DFT results

HSE06-D3(BJ)//r²SCAN+rVV10 with a ωB97M-V cluster correction predicts that the etch step (*O)3Ge(OH) + HCl(g) → (*O)3GeCl + H2O(g) (HCl replacing OH; Ge in place of the reacting Si atom) on α-cristobalite SiO2(101) with 4.9 single silanols per nm² (1.63 nm² cell) (remark: r2SCAN+rVV10 missed its lab check on barriers) has an activation energy Ea with respect to the adsorbed reactant state of 0.57 eV, an energy of the transition state with respect to the infinitely separated reactants of 0.23 eV and a ΔE‡_rev (adsorbed products → TS) of 0.73 eV.
ωB97M-V//r²SCAN+rVV10 gives the reaction Si-H* + SiMe3(NMe2) → Si-NMe2* + SiHMe3 (SiMe3(NMe2) = (dimethylamino)trimethylsilane) on H–Si(110) (every top-layer Si singly H-terminated) (1.25 nm² cell) (remark: r2SCAN+rVV10 missed its lab check on barriers) a reaction barrier from the adsorbed state of 2.37 eV and an energy of the transition state with respect to the separated reactants of 1.84 eV.
rev-vdW-DF2//r²SCAN+rVV10 gives the reaction O-H* + MoO2Cl2 → O-MoO2Cl* + HCl (first ligand exchange) on Si0.5Ge0.5(100), with OH on each dimer's Si and H on its Ge, on alternate sides of the row (1.22 nm² cell) (remark: r2SCAN+rVV10 missed its lab check on barriers; one random arrangement of the alloy) an energy barrier measured from the adsorbed state of 0.59 eV, an ETS − E(separated reactants) of -0.16 eV, a ΔE‡_rev (adsorbed products) of 0.67 eV and an energetic span δE, max(Ej − Ei) with state j after state i, desorption included of 0.59 eV.
optB88-vdW//r²SCAN+rVV10 gives the reaction N-H* + Hf(NEtMe)4 → N-Hf(NEtMe)3* + HNEtMe (Hf(NEtMe)4 = tetrakis(ethylmethylamido)hafnium) at a full inhibitor layer of acetylacetone (enol) (bound by Hacac + NH2* → C5H7O2* + NH3; 3.4 per nm²), less one molecule per cell, on amorphous Si3N4 film surface with NH2 and NH site densities of 4.3 and 4.3 nm⁻², respectively (1.16 nm² cell) (remark: not checked against measurements; crowded by its periodic images; from a constrained structure, not a true saddle; its edge-sharing tetrahedra may be unusually reactive; one patch of a glass that a learned potential made; the slab has a lower form) a reaction barrier from the adsorbed state of 2.54 eV.